formula	symmetry	case	theory	result
CuFeSe2	P-42m	-	r²SCAN	rate of change of the band gap with pressure -59.6 meV/GPa; theoretical ∂Eg/∂(ln V) 2.37 eV; theoretical direct band gap deformation potential ∂Eg,dir/∂ln V 2.55 eV; d ln M/d ln V 0.24; bulk modulus −V(∂P/∂V) 39.8 GPa
EuZnGe	P63/mmc, No. 194	-	r²SCAN	avg. Im ε_inter for λ from 800 to 2500 nm 13
La4Ni3Sb8	P-4m2, No. 115	121Sb Mössbauer parameters	r2SCAN+rVV10	site-averaged isomer shift δIS (rel. to InSb) 0.08 mm/s
La2Ni4InGe3	P-4m2, No. 115	-	r²SCAN	theoretical Eg 0.0 eV
RbH4Cl	Pmmn, No. 59	-	r²SCAN	formation energy per atom -0.7 eV per atom
CsPu2Cl6	C2/m, No. 12	-	r2SCAN+U	energy above hull (E_hull) 16 meV per atom; ρ 3.93 g/cm³
CrPd12Au3	P4/mmm, No. 123	-	r²SCAN	DOS(EF) (with SOC) 1.40 per eV per atom
sodalite-type Sr4Al6O12(SO4)	I-43m, No. 217	-	r2SCAN shifted to the HSE06 gap	long-wavelength refractive index 1.58; high-frequency dielectric constant ε∞ 2.49; RI at 589 nm 1.59; Abbe number Vd 65; photon energy hν at the 1 per micron onset of direct absorption 6.90 eV; theoretical offset of the absorption onset above the band gap 0.78 eV